Relaxed structures from a DFT study of the etch step (*Ge)(*GeH)GeF2 + H2O(g) → (*Ge)GeF2(OH) + *GeH2 (H2O breaking the Ge-Ge chain bond; once the site has reacted with 1 HF) on Ge(110), with one H on each top Ge atom

They can include metastable forms, forms that only their symmetry keeps from distorting, and reference structures, such as a clean host or a free molecule. Many lattices were held, and may come from another functional. Learned potentials proposed many of the starting structures, and made any amorphous part.

A slab (2 F, 60 Ge, 26 H and 1 O atoms), relaxed in r2SCAN+rVV10 with the first 24 atoms held:
89
Lattice="11.9997 0 0 0 11.3135 0 0 0 27.5" pbc="T T F"
H 2 0.518 6
H 6 0.518 6
H 10 0.518 6
H 0 3.724 6
H 4 3.724 6
H 8 3.724 6
H 2 6.175 6
H 6 6.175 6
H 10 6.175 6
H 0 9.381 6
H 4 9.381 6
H 8 9.381 6
Ge 2 1.414 7.253
Ge 6 1.414 7.253
Ge 10 1.414 7.253
Ge 0 2.828 7.253
Ge 4 2.828 7.253
Ge 8 2.828 7.253
Ge 2 7.071 7.253
Ge 6 7.071 7.253
Ge 10 7.071 7.253
Ge 0 8.485 7.253
Ge 4 8.485 7.253
Ge 8 8.485 7.253
Ge 6 0 9.244
Ge 9.994 0.004 9.238
Ge 0.003 4.238 9.234
Ge 4.005 4.244 9.238
Ge 7.999 4.241 9.242
Ge 1.999 5.658 9.236
Ge 6.003 5.66 9.238
Ge 10.004 5.652 9.233
Ge 4.002 9.904 9.233
Ge 8.002 9.899 9.244
Ge 11.989 9.908 9.23
Ge 1.999 11.306 9.233
Ge 2.001 1.396 11.23
Ge 9.999 1.398 11.247
Ge 0.006 2.811 11.22
Ge 3.992 2.818 11.229
Ge 8.002 2.814 11.236
Ge 1.979 7.116 11.199
Ge 6.013 7.08 11.227
Ge 10.008 7.059 11.228
Ge 4.005 8.491 11.225
Ge 8.019 8.485 11.244
Ge 11.984 8.521 11.236
Ge 6.002 1.406 11.255
Ge 0.021 4.232 13.196
Ge 7.971 4.217 13.234
Ge 3.953 4.31 13.157
Ge 10.005 5.603 13.194
Ge 1.966 5.718 13.179
Ge 5.985 5.654 13.207
Ge 6.003 11.237 13.22
Ge 2.025 0.011 13.251
Ge 9.987 0.016 13.274
Ge 8.03 9.837 13.29
Ge 3.987 9.862 13.252
Ge 11.997 9.928 13.251
Ge 2.051 1.451 15.225
Ge 10.048 1.47 15.245
Ge 0.047 2.831 15.185
Ge 5.987 7.027 15.21
Ge 10.032 6.992 15.171
Ge 1.977 7.099 15.195
Ge 8.028 8.341 15.245
Ge 4.004 8.44 15.231
Ge 11.972 8.463 15.196
Ge 8.063 2.897 15.297
Ge 3.708 3.224 15.299
Ge 6.446 1.051 15.362
H 5.129 2.951 15.835
F 7.533 11.185 16.138
H 3.138 4.276 16.275
H 0.061 3.755 16.428
H 5.951 6.09 16.444
H 10.091 6.086 16.426
H 1.929 6.188 16.443
H 2.066 0.584 16.502
H 10.117 0.591 16.512
F 5.132 0.702 16.502
H 8.015 3.828 16.512
H 11.936 9.34 16.472
H 4.013 9.354 16.477
H 8.106 9.068 16.594
H 7.562 0.867 18.101
H 6.191 1.468 18.3
O 7.127 1.705 18.303

A slab (2 F, 60 Ge, 26 H and 1 O atoms), relaxed in r2SCAN+rVV10 with the first 24 atoms held:
89
Lattice="11.9997 0 0 0 11.3135 0 0 0 27.5" pbc="T T F"
H 2 0.518 6
H 6 0.518 6
H 10 0.518 6
H 0 3.724 6
H 4 3.724 6
H 8 3.724 6
H 2 6.175 6
H 6 6.175 6
H 10 6.175 6
H 0 9.381 6
H 4 9.381 6
H 8 9.381 6
Ge 2 1.414 7.253
Ge 6 1.414 7.253
Ge 10 1.414 7.253
Ge 0 2.828 7.253
Ge 4 2.828 7.253
Ge 8 2.828 7.253
Ge 2 7.071 7.253
Ge 6 7.071 7.253
Ge 10 7.071 7.253
Ge 0 8.485 7.253
Ge 4 8.485 7.253
Ge 8 8.485 7.253
Ge 2.011 0.003 9.233
Ge 0.004 4.234 9.23
Ge 7.989 4.239 9.232
Ge 2.004 5.648 9.231
Ge 10.002 5.648 9.225
Ge 5.996 5.659 9.24
Ge 0.007 9.92 9.22
Ge 4.003 9.906 9.239
Ge 7.993 9.906 9.237
Ge 9.995 11.309 9.228
Ge 5.998 0.012 9.286
Ge 4.01 4.228 9.256
Ge 2.01 1.387 11.246
Ge 9.99 1.395 11.223
Ge 0.004 2.788 11.199
Ge 8.009 2.834 11.235
Ge 1.98 7.086 11.202
Ge 5.987 7.075 11.232
Ge 10.029 7.112 11.174
Ge 0.01 8.535 11.216
Ge 3.986 8.484 11.226
Ge 7.999 8.475 11.215
Ge 6.002 1.42 11.347
Ge 3.99 2.826 11.281
Ge 8.057 4.345 13.141
Ge 10.07 5.679 13.113
Ge 9.975 0.004 13.236
Ge 0.002 4.215 13.153
Ge 3.99 4.282 13.239
Ge 1.97 5.652 13.162
Ge 6.008 5.676 13.229
Ge 11.993 9.925 13.24
Ge 2.007 0.018 13.279
Ge 3.933 9.802 13.293
Ge 8.053 9.795 13.273
Ge 5.994 11.134 13.298
H 6.724 2.278 14.883
Ge 11.939 2.835 15.144
Ge 8.064 2.987 15.12
Ge 10.074 6.978 15.137
Ge 1.941 1.479 15.241
Ge 9.941 1.469 15.183
Ge 1.929 7.015 15.161
Ge 8.087 8.335 15.244
Ge 11.989 8.46 15.18
Ge 6.011 7.044 15.251
Ge 3.942 8.343 15.266
Ge 3.659 3.193 15.393
Ge 5.956 0.23 15.77
H 4.999 2.818 16.04
H 3.052 4.29 16.292
F 4.338 0.43 16.424
H 7.944 3.827 16.393
H 11.926 3.765 16.384
H 10.138 6.025 16.355
H 1.812 6.115 16.411
F 6.117 9.91 16.429
H 1.824 0.618 16.513
H 9.937 0.611 16.466
H 6.012 6.068 16.455
H 3.768 9.206 16.525
H 8.351 9.196 16.494
H 11.967 9.327 16.462
O 7.024 1.028 16.947
H 7.104 0.439 17.71

A slab (2 F, 60 Ge, 26 H and 1 O atoms), relaxed in r2SCAN+rVV10 with the first 24 atoms held:
89
Lattice="11.9997 0 0 0 11.3135 0 0 0 27.5" pbc="T T F"
H 2 0.518 6
H 6 0.518 6
H 10 0.518 6
H 0 3.724 6
H 4 3.724 6
H 8 3.724 6
H 2 6.175 6
H 6 6.175 6
H 10 6.175 6
H 0 9.381 6
H 4 9.381 6
H 8 9.381 6
Ge 2 1.414 7.253
Ge 6 1.414 7.253
Ge 10 1.414 7.253
Ge 0 2.828 7.253
Ge 4 2.828 7.253
Ge 8 2.828 7.253
Ge 2 7.071 7.253
Ge 6 7.071 7.253
Ge 10 7.071 7.253
Ge 0 8.485 7.253
Ge 4 8.485 7.253
Ge 8 8.485 7.253
Ge 9.991 0.006 9.237
Ge 0.002 4.237 9.233
Ge 4.007 4.242 9.233
Ge 7.999 4.235 9.245
Ge 10.002 5.649 9.232
Ge 2 5.657 9.234
Ge 6.006 5.659 9.239
Ge 4.009 9.904 9.234
Ge 8.001 9.898 9.248
Ge 11.985 9.913 9.226
Ge 2.001 11.302 9.23
Ge 6.002 0.005 9.256
Ge 2.004 1.393 11.225
Ge 0.006 2.806 11.217
Ge 3.992 2.822 11.226
Ge 8.005 2.81 11.243
Ge 1.977 7.137 11.18
Ge 6.02 7.077 11.231
Ge 10.006 7.055 11.225
Ge 4.015 8.494 11.228
Ge 11.976 8.523 11.225
Ge 6.004 1.403 11.285
Ge 10 1.39 11.255
Ge 8.023 8.487 11.253
Ge 3.913 4.366 13.112
Ge 0.018 4.235 13.186
Ge 7.973 4.204 13.244
Ge 9.998 5.599 13.191
Ge 5.987 5.65 13.211
Ge 1.935 5.753 13.156
Ge 2.021 11.303 13.234
Ge 10.004 0.01 13.288
Ge 8.042 9.83 13.309
Ge 0.002 9.901 13.254
Ge 3.999 9.862 13.26
Ge 6.022 11.236 13.267
H 5.254 2.543 15.032
Ge 3.803 3.089 15.142
Ge 2.054 1.431 15.198
Ge 0.084 2.848 15.183
Ge 5.995 7.023 15.215
Ge 10.043 6.969 15.181
Ge 1.992 7.081 15.2
Ge 4.011 8.435 15.237
Ge 11.983 8.441 15.211
Ge 10.103 1.471 15.26
Ge 8.129 2.89 15.311
Ge 8.044 8.324 15.26
Ge 6.496 1.075 15.399
F 7.59 11.155 16.122
H 0.112 3.769 16.427
H 3.808 3.953 16.418
H 10.107 6.049 16.425
H 1.973 6.114 16.408
H 5.95 6.083 16.446
H 2.113 0.595 16.494
H 10.178 0.593 16.526
H 8.069 3.846 16.505
H 11.938 9.331 16.477
H 4.015 9.35 16.484
H 8.118 9.039 16.616
F 5.328 0.872 16.714
H 7.932 0.715 17.853
O 7.857 1.571 18.298
H 6.937 1.592 18.583

A slab (2 F, 60 Ge, 26 H and 1 O atoms), relaxed in r2SCAN+rVV10 with the first 24 atoms held:
89
Lattice="11.9997 0 0 0 11.3135 0 0 0 27.5" pbc="T T F"
H 2 0.518 6
H 6 0.518 6
H 10 0.518 6
H 0 3.724 6
H 4 3.724 6
H 8 3.724 6
H 2 6.175 6
H 6 6.175 6
H 10 6.175 6
H 0 9.381 6
H 4 9.381 6
H 8 9.381 6
Ge 2 1.414 7.253
Ge 6 1.414 7.253
Ge 10 1.414 7.253
Ge 0 2.828 7.253
Ge 4 2.828 7.253
Ge 8 2.828 7.253
Ge 2 7.071 7.253
Ge 6 7.071 7.253
Ge 10 7.071 7.253
Ge 0 8.485 7.253
Ge 4 8.485 7.253
Ge 8 8.485 7.253
Ge 6.001 0 9.246
Ge 9.993 0.005 9.238
Ge 0.001 4.237 9.234
Ge 4.004 4.244 9.236
Ge 7.999 4.238 9.245
Ge 1.997 5.658 9.236
Ge 6.004 5.659 9.238
Ge 10.003 5.652 9.233
Ge 4.004 9.902 9.234
Ge 8.002 9.898 9.246
Ge 11.988 9.909 9.229
Ge 1.999 11.304 9.232
Ge 2.004 1.393 11.229
Ge 0.007 2.808 11.219
Ge 3.993 2.818 11.226
Ge 8.003 2.812 11.24
Ge 1.978 7.12 11.196
Ge 6.013 7.077 11.228
Ge 10.005 7.058 11.228
Ge 4.006 8.49 11.227
Ge 8.017 8.485 11.248
Ge 11.981 8.52 11.234
Ge 6.003 1.405 11.261
Ge 10 1.394 11.251
Ge 3.939 4.32 13.143
Ge 2.027 0.006 13.248
Ge 0.019 4.233 13.191
Ge 7.97 4.212 13.24
Ge 5.981 5.648 13.206
Ge 10 5.601 13.194
Ge 1.958 5.725 13.175
Ge 6.005 11.239 13.231
Ge 9.993 0.013 13.281
Ge 8.032 9.835 13.299
Ge 0.001 9.922 13.252
Ge 3.991 9.86 13.256
Ge 2.056 1.447 15.218
Ge 0.062 2.839 15.182
Ge 5.985 7.018 15.209
Ge 10.035 6.988 15.174
Ge 1.982 7.091 15.199
Ge 8.027 8.331 15.25
Ge 4.007 8.437 15.235
Ge 11.977 8.457 15.199
Ge 10.069 1.472 15.251
Ge 8.083 2.893 15.304
Ge 3.742 3.184 15.258
Ge 6.465 1.05 15.374
H 5.199 2.828 15.639
F 7.58 11.18 16.114
H 3.317 4.201 16.339
H 0.08 3.763 16.425
H 5.944 6.081 16.442
H 10.1 6.077 16.425
H 1.939 6.165 16.437
H 2.077 0.59 16.502
H 10.145 0.595 16.518
H 8.029 3.827 16.517
H 11.94 9.336 16.473
H 4.018 9.35 16.481
F 5.197 0.687 16.563
H 8.098 9.053 16.603
H 7.677 0.818 18.092
H 6.31 1.418 18.309
O 7.247 1.647 18.333

A slab (2 F, 60 Ge, 26 H and 1 O atoms), relaxed in r2SCAN+rVV10 with the first 24 atoms held:
89
Lattice="11.9997 0 0 0 11.3135 0 0 0 27.5" pbc="T T F"
H 2 0.518 6
H 6 0.518 6
H 10 0.518 6
H 0 3.724 6
H 4 3.724 6
H 8 3.724 6
H 2 6.175 6
H 6 6.175 6
H 10 6.175 6
H 0 9.381 6
H 4 9.381 6
H 8 9.381 6
Ge 2 1.414 7.253
Ge 6 1.414 7.253
Ge 10 1.414 7.253
Ge 0 2.828 7.253
Ge 4 2.828 7.253
Ge 8 2.828 7.253
Ge 2 7.071 7.253
Ge 6 7.071 7.253
Ge 10 7.071 7.253
Ge 0 8.485 7.253
Ge 4 8.485 7.253
Ge 8 8.485 7.253
Ge 6 0 9.247
Ge 9.992 0.005 9.238
Ge 0.002 4.236 9.235
Ge 4.004 4.243 9.237
Ge 8 4.239 9.243
Ge 1.998 5.657 9.235
Ge 6.004 5.658 9.238
Ge 10.004 5.652 9.233
Ge 4.004 9.902 9.234
Ge 8.001 9.897 9.247
Ge 11.987 9.909 9.229
Ge 1.999 11.303 9.231
Ge 2.004 1.393 11.229
Ge 0.008 2.808 11.222
Ge 3.992 2.819 11.23
Ge 8.003 2.812 11.237
Ge 1.978 7.118 11.195
Ge 6.012 7.076 11.227
Ge 10.007 7.057 11.228
Ge 4.005 8.488 11.224
Ge 8.018 8.483 11.249
Ge 11.982 8.52 11.232
Ge 6.001 1.406 11.262
Ge 9.999 1.395 11.251
Ge 3.939 4.321 13.149
Ge 2.027 0.005 13.248
Ge 0.023 4.231 13.199
Ge 7.971 4.212 13.235
Ge 5.982 5.649 13.206
Ge 10.004 5.599 13.194
Ge 1.959 5.727 13.177
Ge 0 9.922 13.249
Ge 6.001 11.237 13.229
Ge 9.991 0.012 13.278
Ge 8.03 9.834 13.298
Ge 3.988 9.856 13.253
Ge 2.062 1.442 15.223
Ge 10.069 1.468 15.249
Ge 0.064 2.831 15.19
Ge 5.987 7.018 15.211
Ge 10.038 6.988 15.171
Ge 1.981 7.095 15.2
Ge 8.029 8.329 15.249
Ge 4.008 8.437 15.234
Ge 11.976 8.461 15.197
Ge 8.086 2.893 15.297
Ge 3.743 3.185 15.266
Ge 6.467 1.053 15.371
H 5.202 2.854 15.656
F 7.586 11.17 16.086
H 3.3 4.201 16.34
H 0.069 3.748 16.439
H 5.949 6.079 16.443
H 10.107 6.079 16.424
H 1.936 6.166 16.435
H 2.093 0.581 16.503
H 10.136 0.59 16.516
H 8.033 3.836 16.503
H 11.934 9.342 16.47
H 4.023 9.358 16.476
F 5.226 0.711 16.587
H 8.103 9.048 16.604
H 7.742 0.768 17.994
O 7.436 1.63 18.303
H 6.488 1.496 18.407

A slab (2 F, 60 Ge, 26 H and 1 O atoms), relaxed in r2SCAN+rVV10 with the first 24 atoms held:
89
Lattice="11.9997 0 0 0 11.3135 0 0 0 27.5" pbc="T T F"
H 2 0.518 6
H 6 0.518 6
H 10 0.518 6
H 0 3.724 6
H 4 3.724 6
H 8 3.724 6
H 2 6.175 6
H 6 6.175 6
H 10 6.175 6
H 0 9.381 6
H 4 9.381 6
H 8 9.381 6
Ge 2 1.414 7.253
Ge 6 1.414 7.253
Ge 10 1.414 7.253
Ge 0 2.828 7.253
Ge 4 2.828 7.253
Ge 8 2.828 7.253
Ge 2 7.071 7.253
Ge 6 7.071 7.253
Ge 10 7.071 7.253
Ge 0 8.485 7.253
Ge 4 8.485 7.253
Ge 8 8.485 7.253
Ge 9.988 0.003 9.232
Ge 4.012 4.236 9.234
Ge 11.998 4.233 9.228
Ge 1.999 5.648 9.225
Ge 9.998 5.644 9.227
Ge 6.004 5.659 9.24
Ge 4.007 9.906 9.237
Ge 7.997 9.905 9.238
Ge 11.992 9.922 9.219
Ge 2.006 11.309 9.227
Ge 6.001 0.013 9.29
Ge 7.99 4.226 9.255
Ge 2.009 1.395 11.222
Ge 9.988 1.385 11.245
Ge 3.988 2.838 11.243
Ge 11.995 2.785 11.195
Ge 1.969 7.118 11.17
Ge 6.011 7.077 11.231
Ge 10.021 7.081 11.196
Ge 4.001 8.478 11.217
Ge 8.017 8.48 11.22
Ge 11.986 8.537 11.213
Ge 8.009 2.824 11.277
Ge 5.997 1.423 11.353
Ge 11.998 4.217 13.144
Ge 3.933 4.355 13.143
Ge 1.923 5.69 13.111
Ge 2.016 0.005 13.236
Ge 8.008 4.284 13.231
Ge 10.029 5.65 13.157
Ge 5.989 5.678 13.228
Ge 0 9.923 13.24
Ge 9.989 0.019 13.281
Ge 3.941 9.801 13.277
Ge 8.07 9.793 13.286
Ge 6.013 11.126 13.294
H 5.262 2.253 14.836
Ge 0.057 2.845 15.139
Ge 3.933 2.981 15.112
Ge 1.921 6.982 15.139
Ge 2.049 1.471 15.181
Ge 10.057 1.488 15.239
Ge 10.068 7.004 15.159
Ge 3.909 8.338 15.245
Ge 0.002 8.458 15.181
Ge 5.985 7.045 15.251
Ge 8.059 8.336 15.26
Ge 8.324 3.184 15.375
Ge 6.082 0.218 15.77
H 6.981 2.771 15.972
H 8.876 4.272 16.309
H 0.068 3.778 16.376
H 4.082 3.804 16.4
H 1.858 6.025 16.354
H 10.184 6.106 16.411
F 5.891 9.903 16.435
F 7.689 0.411 16.451
H 2.05 0.613 16.465
H 10.181 0.631 16.513
H 5.984 6.07 16.456
H 3.647 9.201 16.495
H 8.24 9.203 16.516
H 0.012 9.326 16.462
O 5.004 1.031 16.927
H 4.904 0.442 17.688

A slab (2 F, 60 Ge, 26 H and 1 O atoms), relaxed in r2SCAN+rVV10 with the first 24 atoms held:
89
Lattice="11.9997 0 0 0 11.3135 0 0 0 27.5" pbc="T T F"
H 2 0.518 6
H 6 0.518 6
H 10 0.518 6
H 0 3.724 6
H 4 3.724 6
H 8 3.724 6
H 2 6.175 6
H 6 6.175 6
H 10 6.175 6
H 0 9.381 6
H 4 9.381 6
H 8 9.381 6
Ge 2 1.414 7.253
Ge 6 1.414 7.253
Ge 10 1.414 7.253
Ge 0 2.828 7.253
Ge 4 2.828 7.253
Ge 8 2.828 7.253
Ge 2 7.071 7.253
Ge 6 7.071 7.253
Ge 10 7.071 7.253
Ge 0 8.485 7.253
Ge 4 8.485 7.253
Ge 8 8.485 7.253
Ge 2.012 0 9.228
Ge 4.009 4.227 9.249
Ge 7.987 4.23 9.236
Ge 11.995 4.235 9.228
Ge 2 5.64 9.223
Ge 5.998 5.658 9.24
Ge 9.993 5.651 9.229
Ge 0.005 9.922 9.218
Ge 4.006 9.905 9.238
Ge 7.994 9.907 9.239
Ge 9.993 11.31 9.229
Ge 6.001 0.015 9.296
Ge 2.008 1.385 11.236
Ge 9.989 1.388 11.232
Ge 0 2.783 11.192
Ge 8.012 2.836 11.248
Ge 1.978 7.081 11.187
Ge 5.996 7.075 11.234
Ge 10.022 7.123 11.175
Ge 0.01 8.529 11.207
Ge 3.987 8.47 11.215
Ge 7.994 8.496 11.233
Ge 3.992 2.822 11.264
Ge 6 1.417 11.37
Ge 0.006 4.216 13.141
Ge 8.078 4.363 13.143
Ge 1.969 5.647 13.143
Ge 10.082 5.698 13.118
Ge 3.988 4.289 13.208
Ge 6.014 5.677 13.231
Ge 11.992 9.895 13.243
Ge 3.923 9.785 13.274
Ge 8.04 9.82 13.302
Ge 1.997 11.309 13.256
Ge 9.991 11.312 13.253
Ge 5.959 11.142 13.352
H 6.895 2.079 14.589
Ge 11.988 2.848 15.14
Ge 8.085 2.919 15.052
Ge 1.963 1.456 15.213
Ge 10.005 1.474 15.194
Ge 1.934 6.971 15.16
Ge 10.066 6.982 15.153
Ge 3.93 8.318 15.241
Ge 0.004 8.434 15.196
Ge 3.779 3.062 15.292
Ge 6.018 7.045 15.255
Ge 8.085 8.351 15.261
H 5.181 2.484 15.557
Ge 5.837 0.203 15.863
H 7.726 3.633 16.356
H 11.997 3.776 16.38
H 3.503 4.059 16.435
H 1.859 6.04 16.393
H 10.122 6.011 16.358
H 1.839 0.595 16.483
H 9.987 0.63 16.485
H 6.008 6.073 16.462
H 3.711 9.188 16.497
H 8.325 9.211 16.515
H 0.014 9.315 16.469
F 6.058 9.868 16.47
F 7.197 0.873 16.747
O 4.439 0.584 16.896
H 4.311 11.144 17.489

A slab (2 F, 60 Ge, 26 H and 1 O atoms), relaxed in r2SCAN+rVV10 with the first 24 atoms held:
89
Lattice="11.9997 0 0 0 11.3135 0 0 0 27.5" pbc="T T F"
H 2 0.518 6
H 6 0.518 6
H 10 0.518 6
H 0 3.724 6
H 4 3.724 6
H 8 3.724 6
H 2 6.175 6
H 6 6.175 6
H 10 6.175 6
H 0 9.381 6
H 4 9.381 6
H 8 9.381 6
Ge 2 1.414 7.253
Ge 6 1.414 7.253
Ge 10 1.414 7.253
Ge 0 2.828 7.253
Ge 4 2.828 7.253
Ge 8 2.828 7.253
Ge 2 7.071 7.253
Ge 6 7.071 7.253
Ge 10 7.071 7.253
Ge 0 8.485 7.253
Ge 4 8.485 7.253
Ge 8 8.485 7.253
Ge 9.985 0.004 9.233
Ge 4.013 4.236 9.232
Ge 11.998 4.233 9.228
Ge 2 5.648 9.223
Ge 9.998 5.645 9.227
Ge 6.005 5.661 9.241
Ge 4.008 9.906 9.24
Ge 7.995 9.905 9.24
Ge 11.989 9.924 9.217
Ge 2.006 11.306 9.227
Ge 6 0.013 9.291
Ge 7.99 4.227 9.254
Ge 2.009 1.391 11.223
Ge 9.989 1.382 11.249
Ge 3.99 2.832 11.236
Ge 11.995 2.782 11.193
Ge 1.972 7.129 11.159
Ge 6.015 7.08 11.233
Ge 10.02 7.082 11.197
Ge 4.007 8.485 11.226
Ge 8.019 8.486 11.228
Ge 11.985 8.539 11.209
Ge 8.008 2.821 11.275
Ge 5.999 1.417 11.36
Ge -0.001 4.218 13.136
Ge 3.924 4.375 13.115
Ge 1.913 5.702 13.096
Ge 8.007 4.283 13.225
Ge 10.028 5.649 13.156
Ge 5.989 5.68 13.227
Ge 0.001 9.915 13.241
Ge 2.016 11.309 13.235
Ge 9.991 0.011 13.285
Ge 3.951 9.803 13.293
Ge 8.063 9.795 13.299
Ge 6.014 11.145 13.325
H 5.233 2.24 14.755
Ge 0.067 2.854 15.137
Ge 3.917 2.976 15.058
Ge 1.919 6.975 15.132
Ge 2.044 1.461 15.179
Ge 10.08 1.483 15.24
Ge 10.062 6.998 15.161
Ge -0.001 8.448 15.181
Ge 5.975 7.038 15.252
Ge 3.902 8.335 15.258
Ge 8.051 8.325 15.266
Ge 8.33 3.162 15.358
Ge 6.128 0.23 15.811
H 6.972 2.7 15.897
H 8.8 4.239 16.345
H 1.851 6.005 16.337
F 7.769 0.335 16.428
H 0.076 3.784 16.375
H 4.124 3.762 16.37
H 10.178 6.088 16.405
F 5.842 9.906 16.368
H 2.08 0.621 16.472
H 10.214 0.643 16.522
H 5.978 6.055 16.45
H 3.636 9.177 16.517
H 8.217 9.173 16.535
H 0.011 9.317 16.461
O 5.145 1.005 17.066
H 5.443 1.903 17.251

A slab (2 F, 60 Ge, 26 H and 1 O atoms), relaxed in r2SCAN+rVV10 with the first 24 atoms held:
89
Lattice="11.9997 0 0 0 11.3135 0 0 0 27.5" pbc="T T F"
H 2 0.518 6
H 6 0.518 6
H 10 0.518 6
H 0 3.724 6
H 4 3.724 6
H 8 3.724 6
H 2 6.175 6
H 6 6.175 6
H 10 6.175 6
H 0 9.381 6
H 4 9.381 6
H 8 9.381 6
Ge 2 1.414 7.253
Ge 6 1.414 7.253
Ge 10 1.414 7.253
Ge 0 2.828 7.253
Ge 4 2.828 7.253
Ge 8 2.828 7.253
Ge 2 7.071 7.253
Ge 6 7.071 7.253
Ge 10 7.071 7.253
Ge 0 8.485 7.253
Ge 4 8.485 7.253
Ge 8 8.485 7.253
Ge 2.015 0.003 9.234
Ge 0.003 4.233 9.229
Ge 7.988 4.236 9.234
Ge 2.002 5.646 9.229
Ge 10.001 5.646 9.223
Ge 5.994 5.658 9.24
Ge 0.009 9.921 9.219
Ge 4.005 9.903 9.242
Ge 7.992 9.907 9.236
Ge 9.995 11.308 9.227
Ge 5.999 0.014 9.29
Ge 4.009 4.225 9.257
Ge 2.011 1.386 11.248
Ge 9.99 1.396 11.221
Ge 0.005 2.787 11.198
Ge 8.011 2.838 11.242
Ge 1.977 7.081 11.202
Ge 5.986 7.075 11.233
Ge 10.027 7.116 11.167
Ge 0.01 8.536 11.214
Ge 3.981 8.482 11.23
Ge 7.997 8.477 11.215
Ge 3.992 2.824 11.282
Ge 6.004 1.421 11.354
Ge 8.067 4.353 13.145
Ge 10.075 5.691 13.111
Ge 9.976 0.008 13.236
Ge -0.001 4.217 13.151
Ge 3.998 4.279 13.241
Ge 1.975 5.645 13.162
Ge 6.014 5.68 13.231
Ge 11.995 9.928 13.237
Ge 2.006 0.022 13.286
Ge 3.931 9.801 13.296
Ge 8.058 9.798 13.275
Ge 5.994 11.131 13.304
H 6.712 2.292 14.867
Ge 11.914 2.846 15.149
Ge 8.049 2.994 15.122
Ge 10.081 6.985 15.139
Ge 1.916 1.489 15.248
Ge 9.921 1.472 15.184
Ge 1.935 7.009 15.16
Ge 8.095 8.342 15.246
Ge 0 8.462 15.176
Ge 6.019 7.048 15.253
Ge 3.945 8.339 15.267
Ge 3.648 3.19 15.391
Ge 5.912 0.221 15.786
H 4.979 2.783 16.036
H 3.069 4.297 16.297
F 4.28 0.392 16.41
H 7.933 3.827 16.4
H 11.904 3.78 16.384
H 10.147 6.027 16.353
H 1.812 6.12 16.417
H 1.793 0.629 16.519
H 9.914 0.61 16.466
H 6.02 6.074 16.458
H 3.769 9.194 16.53
H 8.355 9.208 16.494
H 11.991 9.329 16.459
F 6.118 9.92 16.474
O 6.936 1.073 16.965
H 7.021 0.5 17.74
